With r²SCAN, we obtain for Ca₂MnPt₂ (space group Immm, no. 71) a mass density of 8.13 g cm⁻³, a decomposition energy (negative if stable) of -21 meV atom⁻¹, a cohesive energy Ec of 4.61 eV/atom and a total density of states (TDOS) at EF of 0.47 per eV per atom.
With r²SCAN, we obtain for Rh₂Pt₅(310) (space group C2/m, no. 12) a γ_surf of 2.15 J/m^2.
Calculations on the (10-10) surface of hexagonal Mn3Ge (space group P63/mmc) with RPBE yield an adsorption energy of atomic hydrogen at the GGA-RPBE level of -0.38 eV, a RPBE-calculated adsorption energy E_ads for OH of -0.22 eV and an energy of adsorption of H minus that of OH using the Hammer–Hansen–Nørskov revised PBE (RPBE) functional of -0.16 eV.
Calculations on Pa₃Sb₄ (space group I4̄3d, no. 220) with r2SCAN+rVV10 yield an equilibrium crystal shape (ECS) elongation of 1, a flatness of the minimum-surface-energy crystal shape of 1, a surface energy weighted by Wulff facet area fractions of 1.17 J/m^2, a formation energy at a particle size of 5 nm of -0.405 eV/atom, a particle sphericity from the Wulff construction of 0.98 and an A({100})/A_total from the Wulff construction of 14.7 %.